First-principles data

## (011)-oriented LaO7SbSnSr surface [#74]
r2SCAN results
surface energy: 1.47 J/m²

## Be3Cl3PS2Si [#24]
r²SCAN+rVV10 results
formation energy: -1.19 eV per atom